WC gives LaCuSb2O7Cl (space group P4/mmm) a magnetic moment of 0.08 μ_B/atom.

PBEsol gives titanium tritelluride (space group P4/mmm) ((110) in-plane biaxial strain of -2%) a cell volume per atom of 26.6 Å3/atom.

PET-OMat-S (machine-learned potential) predicts that ScFeMo4 (space group C2/m) has an E_form of 0.16 eV per atom.

LDA gives CrFe2Ni9 (space group P4/mmm) a cell volume per atom of 10.3 Å3/atom.

HSEsol predicts that orthorhombic zinc silicon nitride (shear strain of +4.5% between the [001] and [100] directions) has a theoretical bandgap of 4.72 eV.

PBEsol gives CsRbNa2Cd2O4 (space group C2) ((001) in-plane biaxial strain of +1.2%) a theoretical direct band gap of 1.292 eV.

vdW-DF3-opt1 predicts that In2S (space group Fmm2) has a theoretical bandgap of 0.00 eV.

LDA predicts that Sc3CoGa3Ge2 (space group P-62m) (+1.5% uniaxial strain along [1-100], other dimensions held) has a theoretical bandgap of 0.00 eV.